We ran HSE on P on Ga's site in zinc-blende GaP (F-43m) (in its lowest form at each charge) (remark: not checked against measurements) and found that its isotropic elastic dipole in charge state +2 with the Fermi level at the VBM (positive for lattice expansion) is -1.1 eV.
When Zr on Mg's site in MgO (Fm-3m) (in its lowest form at each charge) is calculated with r²SCAN (remark: not checked against measurements), the isotropic elastic dipole in charge state +2 with the Fermi level at the VBM (positive for lattice expansion) is 11.2 eV.
We ran GGA-PBEsol on Ti on Nb's site in Nb (Im-3m) (remark: a doubtful electronic state; this method missed its lab check) and found that its isotropic elastic dipole (positive for lattice expansion) is -1.2 eV.
We ran GGA-PBEsol on a substitutional Mn impurity at the Ni site (MnNi) in CaF2-type NiSi2 (remark: not checked against measurements) and found that its isotropic elastic dipole (positive for lattice expansion) is -4.8 eV.